| Compound | Symmetry | Case | Theory | Remark | Result |
|---|---|---|---|---|---|
| parallel GaSe bilayer along the AbbA BccB → AbbA CaaC sliding path | - | biaxially strained by +4%, stacking written from the bottom layer up, anion sites capitalized | LDA | not checked against measurements; the LDA lacks long-range dispersion | interlayer binding energy per unit area 9.91 meV Å⁻² |
| bare monoclinic ZrO2(001) | - | ordered monolayer of the phosphonic acid C18H39O3P (R-PO(OH)2 → RPO3H* + H*, R = octadecyl, H* on a surface anion), 2.48 molecules per nm², 2 per cell | optB88-vdW on rev-vdW-DF2 geometries | not checked against measurements; the surface may rebuild to a lower form; protons moved, so the layer isn't quite the equation's product; includes a rearrangement of the surface | average reaction energy per adsorbate (uncoated surface and gas as reference, negative = favourable) -5.61 eV |
| Ga-Zn-O in the amorphous phase (Ga:Zn at. ratio 1:5) | - | O atom (bonded to 1 Ga and 3 Zn; 2.73 Å from the defect) at an O vacancy (charge 0; the missing O was bonded to 1 Ga and 2 Zn; nearest metals Zn at 1.6 Å, Zn at 1.6 Å, Ga at 2.4 Å, Zn at 2.7 Å and Zn at 2.8 Å) | LAK on r2SCAN geometries | such values missed their lab check; a learned potential made the glass | ¹⁷O quadrupolar coupling constant C_Q -2.84 MHz |
| monoclinic HfO2 | P21/c | Nb on Hf's site next to interstitial F, charge -1, spin 1/2, about C1 symmetry, nucleus: O with 1 Nb at 2.02 Å and 2 Hf at 2.08 to 2.13 Å, 2.02 Å from the atom with the most spin | DD-PBE0 on HSE06 geometries | - | a_iso(¹⁷O) 3.25 MHz; ¹⁷O anisotropic hfi parameter (A∥ − a)/2 -3.47 MHz; nuclear quadrupole coupling constant of ¹⁷O -2.13 MHz; N↑ − N↓ in the atom's Voronoi cell 0.022 electrons |
| amorphous Ga-Zn oxide (Ga:Zn = 1:1) | - | Ga atom (bonded to 4 O; 3.76 Å from the defect) at interstitial H (charge -1; as a hydroxyl; nearest metals Zn at 2.5 Å, Ga at 2.6 Å, Ga at 2.6 Å, Zn at 2.7 Å and Zn at 2.9 Å) | r2SCAN | not checked against measurements; a learned potential made the glass; metals trap two of the electrons; without the cell's charged background, about 0.2 eV higher per unit of positive charge; with the core hole its sign may differ | initial-state contribution to the Ga 1s binding energy shift from the average over Ga atoms in the defect-free film -0.24 eV; change in the atom's initial-state Ga 1s binding energy on introducing the defect 0.04 eV |
| SiH₃ adsorbed on Rh(211) with an Si precoverage of 3.7 nm⁻² | - | 1.07 nm² of surface per periodic cell | rev-vdW-DF2 | this method missed its lab check on clean surfaces; an adsorbed state may be short-lived | formation energy relative to SiH₄(g) and H₂(g) -2.43 eV |
| rock-salt MgO with 2 Zr for Mg and 2 Mg vacancies in 16 formula units | - | lowest arrangement found, stress-free, space group C2/m, pseudocubic axes a ≤ b ≤ c | PBEsol on r2SCAN+rVV10 geometries | not checked against measurements | average a-axis dynamical effective charge of magnesium 2.03 e; mean Born charge of magnesium in the b direction 2.03 e; average Born effective charge of Mg along the c axis 2.03 e; average a-axis dynamical effective charge of zirconium 4.77 e; mean Born charge of zirconium in the b direction 4.49 e; average Born effective charge of Zr along the c axis 4.49 e |
| gaseous MgCp2 | - | name: bis(cyclopentadienyl)magnesium | binary-encounter-Bethe (BEB) theory on G0W0 levels//ωB97X-D3(BJ) | this method missed its lab check | σ_max (total electron-impact ionization) 26.9 Å² |